Computed values

DFT-HSE06 gives the (001) surface of CaMoO4 (space group I41/a) (8.3 Å film) an electron affinity of 3.60 eV.